Calculated properties

We ran r2SCAN+rVV10 on orthorhombic FeCrTe₅ (#63) and found that its mass density is 6.27 g/cm³, its formation energy ΔE_cp relative to the most competing phases is 272 meV/atom, its atomisation energy per atom is 2.96 eV atom⁻¹ and its electronic DOS g(E_F) is 0.42 per eV per atom.
When tetragonal GdIrO₃ (#139) is calculated with DFT-r2SCAN, the mass density is 9.89 g/cm³, the formation energy ΔE_cp relative to the most competing phases is 225 meV/atom, the atomisation energy per atom is 6.02 eV atom⁻¹ and the electronic DOS g(E_F) is 0.31 per eV per atom.
We ran DFT-r2SCAN on triclinic VMoCoAgZnSi (#1) and found that its mass density is 8.42 g/cm³, its formation energy ΔE_cp relative to the most competing phases is 91 meV/atom, its atomisation energy per atom is 4.24 eV atom⁻¹ and its electronic DOS g(E_F) is 0.50 per eV per atom.
When tetragonal NbV₂Pd₉ (#139) is calculated with DFT-r2SCAN, the mass density is 10.79 g/cm³, the formation energy ΔE_cp relative to the most competing phases is 2 meV/atom, the atomisation energy per atom is 4.72 eV atom⁻¹ and the electronic DOS g(E_F) is 0.63 per eV per atom.
We ran r2SCAN+U on rhombohedral CaMgV₂O₄ (#166) and found that its mass density is 4.49 g/cm³ and its formation energy ΔE_cp relative to the most competing phases is 53 meV/atom.
We ran DFT-PBEsol on orthorhombic Sc₂Nb₃Mn₉Al (#74) and found that its mass density is 7.47 g/cm³, its formation energy ΔE_cp relative to the most competing phases is 11 meV/atom and its electronic DOS g(E_F) is 1.14 per eV per atom.
We ran r2SCAN+U+rVV10 on triclinic CoWO₃(SeO₄) (#2) and found that its mass density is 5.05 g/cm³ and its formation energy ΔE_cp relative to the most competing phases is 120 meV/atom.
We ran DFT-r2SCAN on ZrB3 (R-3m) and found that its mass density is 5.54 g/cm³, its formation energy ΔE_cp relative to the most competing phases is 346 meV/atom, its atomisation energy per atom is 6.52 eV atom⁻¹ and its electronic DOS g(E_F) is 0.13 per eV per atom.
We ran DFT-r2SCAN on rhombohedral Y₃ZrO₆ (#148) and found that its mass density is 5.20 g/cm³, its formation energy ΔE_cp relative to the most competing phases is 88 meV/atom and its atomisation energy per atom is 7.18 eV atom⁻¹.
We ran DFT-r2SCAN on orthorhombic La₂MnCo₁₇Ge₄Si₄ (#69) and found that its mass density is 7.99 g/cm³, its formation energy ΔE_cp relative to the most competing phases is 71 meV/atom, its atomisation energy per atom is 4.78 eV atom⁻¹ and its electronic DOS g(E_F) is 0.49 per eV per atom.
We ran DFT-r2SCAN on monoclinic ScGaHfO₅ (#9) and found that its mass density is 6.86 g/cm³, its formation energy ΔE_cp relative to the most competing phases is 86 meV/atom and its atomisation energy per atom is 6.63 eV atom⁻¹.
When Fe2AgGe (P-3) is calculated with DFT-r2SCAN, the mass density is 8.38 g/cm³, the formation energy ΔE_cp relative to the most competing phases is 49 meV/atom, the atomisation energy per atom is 4.02 eV atom⁻¹ and the electronic DOS g(E_F) is 0.41 per eV per atom.
When Ti2CO2 (P-6m2) is calculated with r2SCAN+rVV10, the mass density is 3.91 g/cm³, the formation energy ΔE_cp relative to the most competing phases is 258 meV/atom and the atomisation energy per atom is 6.84 eV atom⁻¹.
We ran r2SCAN+rVV10 on monoclinic B₂SF₄ (#5) and found that its mass density is 2.03 g/cm³, its formation energy ΔE_cp relative to the most competing phases is 42 meV/atom and its atomisation energy per atom is 5.12 eV atom⁻¹.
When tetragonal W₃RhP₂ (#119) is calculated with r2SCAN+rVV10, the mass density is 13.56 g/cm³, the formation energy ΔE_cp relative to the most competing phases is 113 meV/atom, the atomisation energy per atom is 6.67 eV atom⁻¹ and the electronic DOS g(E_F) is 0.34 per eV per atom.
When orthorhombic Mg₃Mn₂N₄ (#63) is calculated with DFT-r2SCAN, the mass density is 4.20 g/cm³, the formation energy ΔE_cp relative to the most competing phases is 98 meV/atom and the atomisation energy per atom is 4.15 eV atom⁻¹.